Computed values

Compound; Space group; Case; Functional; Remark; Result
Sr3FeCu2O6; No. 12; -; LDA+SOC; -; "density of states within about 0.4 eV of the Fermi level 0.231 states/eV per atom; largest spin moment on one atom 2.553 μB; largest orbital moment on one atom, in size 0.071 μB"
GaB2; No. 191; fixed AlB2 cell; rVV10; without LO-TO splitting; highest zone-center phonon 939 cm-1
Cs2CaCd2S4; No. 12; -1.2% uniaxial strain parallel to [100]; vdW-DF3-opt1; -; calculated band gap 1.83 eV
TlSbF4; No. 5; -1% (001) biaxial strain; HSE06 hybrid DFT; -; longest distance from F to its first shell of neighbours 2.076 Å
Ca2In3GaTe8; Pm; -; r2SCAN meta-GGA; -; "lowest optical phonon at the zone centre (negative if imaginary) 24.07 cm⁻¹; mean electronic relative permittivity 8.690; long-wavelength refractive index (mean over directions) 2.948"
HgBe3S2Se2; No. 25; -0.8% (001) biaxial strain; HISS; -; calculated smallest direct gap 2.793 eV
WCo; No. 51; -; BLYP; -; "density of states within about 0.2 eV of the Fermi level 0.855 states/eV per atom; mean Fermi velocity 3.897 10⁵ m/s"
Mn3Pt; No. 194; -; r2SCAN+rVV10; doubtful: a missing or small moment may come from starting with too little spin, or none; formation energy 0.08 eV/atom
half-Heusler TiPtGe; No. 216; 5 GPa; HSE06 hybrid DFT; -; calculated band gap 1.71 eV
SrCaMgN6C6O6; No. 146; -; HSE06 hybrid DFT; -; "hole mass (harmonic mean over directions) 2.604 m_e; shear modulus (Hill average) 36.58 GPa; Young's modulus (Hill average) 93.42 GPa; highest zone-centre vibration of the computed cell 1612 cm⁻¹; energy of mixing from Ca2MgN6C6O6 and Sr2MgN6C6O6 in the R-3 structure 2.119 meV/atom; Poisson's ratio (Hill average) 0.277"
Si7C5; No. 157; -; DFT-LDA; -; formation energy -0.04 eV/atom
Na2Pd3Se4; No. 69; -; r2SCAN meta-GGA; doubtful: the gap is so narrow that the bands may be inverted; hole mass (harmonic mean over directions) 1.659 m_e